AgTiSnS4 (Imma), -1% uniaxial strain along [001] by DFT (LDA) => electronic density of states near the Fermi level (within about 0.4 eV) 0.330 states/eV per atom
BaZnIn6 (P4/mmm) by HISS+SOC => electronic density of states near the Fermi level (within about 0.2 eV) 0.225 states/eV per atom
hexagonal Ti<sub>3</sub>ZrBi<sub>2</sub>P<sub>2</sub> (titanium zirconium bismuth phosphide) (P-6m2), at a pressure of 10 GPa by DFT-r2SCAN => volume 18 Å^3/atom
hexagonal intermetallic PtPd<sub>5</sub> (P-62m) by DFT-r2SCAN => volume 15 Å^3/atom
orthorhombic Y<sub>2</sub>GaInN<sub>4</sub> (yttrium gallium indium nitride) (Cmmm), at the lattice parameters of Y<sub>2</sub>ScInN<sub>4</sub> by DFT-HSE06 => average nearest-neighbor distance 2.237 Å, mean Ga-site bond distance (CN = 6) 2.309 Å
Zr2MoGe2Si4 (C2), at 6 GPa by DFT-r2SCAN => cell length a 4.855 Å, lattice parameter b 8.483 Å, c-axis length 6.708 Å, density 6.443 g/cm3, average nearest-neighbor distance 2.574 Å, mean Zr-site bond distance (CN = 10) 2.766 Å
TaNbIr10 (C2/m) by DFT-HSE06 => calculated energy band gap 0.0 eV
hexagonal ScSF (P6<sub>3</sub>/mmc) by DFT-HSE06 => calculated energy band gap 2.6 eV
BiAgSe2 (P-421m) by DFT-r2SCAN => bulk modulus 42 GPa
orthorhombic Rb<sub>2</sub>MnF<sub>4</sub> (rubidium manganese fluoride) (Fmmm) by DFT-HSE06 => total magnetic moment per atom 0.0 μ_B/atom
C5H5NTe3 (P-1) by HSE06+D3(BJ) => calculated smallest direct gap 1.036 eV
rhombohedral Na<sub>3</sub>ScCl<sub>6</sub> (sodium scandium chloride) (R3) by DFT-r2SCAN => volume 25 Å^3/atom
CdPbCu4O6 (Pmm2), on the lattice of CaCdCu4O6 by DFT-r2SCAN => average nearest-neighbor distance 1.951 Å, mean Pb-site bond distance (CN = 6) 2.551 Å
tetragonal Hf<sub>3</sub>Ge<sub>2</sub> (hafnium germanide) (P4/mbm), under biaxial strain of -3.6% in the (001) plane by PET-OMAD-S (machine-learned potential) => ΔE vs. the undeformed cell 33.82 meV atom⁻¹, mean in-plane normal stress in the tension-positive convention -7.972 GPa
trigonal V<sub>2</sub>Sn<sub>3</sub>S<sub>6</sub>Se<sub>4</sub> (P3m1) by rev-vdW-DF2 => ΔE<sub>f</sub> -0.5 eV per atom
L12 Pt<sub>3</sub>Sn (Pm-3m), under uniaxial strain of +1% in the [111] direction by DFT-HSE06 => calculated energy band gap 0.0 eV
tetragonal intermetallic SrEu<sub>4</sub>Ag<sub>5</sub> (P4/mmm) by DFT-r2SCAN => frequency of the lowest Γ-point optical mode (negative values denote imaginary frequencies) 27.00 cm⁻¹
trigonal Ta<sub>2</sub>WVTe<sub>8</sub> (tantalum tungsten vanadium telluride) (P3m1) by rev-vdW-DF2 => maximum atom-resolved spin moment 0.885 Bohr magnetons
XeC2O4F2 (C2/m), at 0.5 GPa by rVV10 => cell length a 6.204 Å, lattice parameter b 9.893 Å, c-axis length 4.741 Å, density 2.939 g/cm3, average nearest-neighbor distance 1.467 Å, shortest F–neighbor distance in the first coordination shell 2.057 Å
tetragonal intermetallic Ti<sub>2</sub>NbCu<sub>12</sub> (I4/m), at a pressure of 15 GPa by DFT-r2SCAN => cell length a 5.576 Å, c-axis length 11.17 Å, density 9.097 g/cm3, average nearest-neighbor distance 2.453 Å, shortest Cu–neighbor distance in the first coordination shell 2.434 Å, longest center-to-vertex distance in the Cu coordination polyhedron 2.636 Å
triclinic intermetallic Ba<sub>4</sub>Cu<sub>2</sub>Au (P1), ordered P1 structure by DFT-r2SCAN => density 5.306 g/cm3, average nearest-neighbor distance 2.928 Å, cell length a 8.090 Å, lattice parameter b 8.365 Å, c-axis length 9.644 Å
monoclinic SnGeSi<sub>4</sub>C<sub>4</sub> (Cm), at a pressure of 6 GPa by DFT-PBEsol => volume 13 Å^3/atom
tetragonal O (P4<sub>2</sub>/mnm), at a pressure of 4 GPa by HSE06+D3 => total magnetic moment per atom 1.0 μ_B/atom
triclinic intermetallic Sc<sub>2</sub>HfZr<sub>3</sub>Al<sub>6</sub> (P1) by DFT-r2SCAN => volume 19 Å^3/atom